First-principles data

At the r2SCAN+rVV10 level, an unsupported (100) nanosheet comprising 6 cationic layers of orthorhombic Pca21-HfO2 (polar axis c, 1×2 cell, bare, doped with 2 La for Hf and 1 O vacancy per 51 Å² cell, dopants in the second cation layer) (remark: not checked against measurements; includes a move of the O vacancy to the surface) shows a solution energy (taking up hexagonal La2O3 and giving off monoclinic HfO2) of 0.600 eV per La and a change on doping in the vacuum-level step (face near the dopants minus far face) of -0.07 eV.
According to r2SCAN on r2SCAN+rVV10 geometries, an unsupported 6-cation-layer Hf0.5Zr0.5O2 (-111) slab cleaved from the monoclinic P21/c phase (Hf and Zr in alternate planes, bare, doped with 2 La for Hf and 1 O vacancy per 44 Å² cell, dopants in the second cation layer) (remark: not checked against measurements; includes a move of the O vacancy to the surface) has a solution energy (taking up hexagonal La2O3 and giving off monoclinic HfO2) of 0.695 eV per La and a change on doping in the vacuum-level step (face near the dopants minus far face) of -0.04 eV.